{"formula": "Hf2CN4", "sg": "No. 164", "case": "uniaxial strain ∥ [0001]: -2%", "xc": "DFT (LDA)", "calculated minimum direct band gap [eV]": 2.547}
{"formula": "CdZnOS", "sg": "P4/nmm", "xc": "DFT-PBEsol", "lowest zone-center optical phonon frequency (negative if imaginary) [cm^-1]": -111.7}
{"formula": "Sc2PBi", "sg": "No. 194", "case": "under 1.5 GPa", "xc": "DFT-PBEsol", "remark": "without LO-TO splitting", "highest-frequency Γ mode without LO–TO splitting [cm^-1]": 348}
{"formula": "In3AsS3", "sg": "No. 8", "case": "+4.5% strain along [001], no Poisson relaxation", "xc": "AM05", "E(ε) − E(0) [meV/atom]": 9.203, "σ_uniaxial (tensile > 0) [GPa]": 2.187}
{"formula": "Mg2Si", "sg": "No. 225", "case": "ε_biax = +1.5% in the (110) plane", "xc": "mBEEF", "E(ε) − E(0) [meV/atom]": 4.266, "mean in-plane normal stress in the tension-positive convention [GPa]": 2.139}
{"formula": "cubic Laves phase NbCr2", "case": "(001) plane strained biaxially by +1.5%, remaining dimensions unchanged", "xc": "hybrid DFT (HSE06)", "remark": "without LO-TO splitting", "highest-frequency Γ mode without LO–TO splitting [cm^-1]": 392}
{"formula": "VGaRu2", "sg": "No. 123", "xc": "MACE-MPA-0 (machine-learned potential)", "polycrystalline shear modulus in the Voigt-Reuss-Hill approximation [GPa]": 116.1, "isotropic Young's modulus in the Voigt–Reuss–Hill (VRH) scheme [GPa]": 299.7, "elastic stiffness constant C11 [GPa]": 383.7, "elastic stiffness constant C12 [GPa]": 170.6, "elastic stiffness constant C13 [GPa]": 162.6, "elastic stiffness constant C33 [GPa]": 387.1}
{"formula": "HgGa2Se2", "sg": "No. 166", "xc": "PBEsol0", "calculated minimum direct band gap [eV]": 2.685}
{"formula": "CaScAu2Ga2", "sg": "No. 164", "case": "under 4 GPa", "xc": "vdW-DF3-opt1", "near-Fermi-level density of states (DOS, window half-width ≈ 0.2 eV) [states/eV per atom]": 0.396}
{"formula": "Na2Li2HfO4", "sg": "No. 12", "xc": "DFT (r2SCAN)", "static dielectric constant κ": 10.2}
{"formula": "Heusler MnPd2In", "xc": "rVV10+SOC", "calculated E_gap [eV]": 0.00}
{"formula": "Ta4GeC2P", "sg": "No. 187", "xc": "LAK", "E_form [eV atom⁻¹]": -0.62}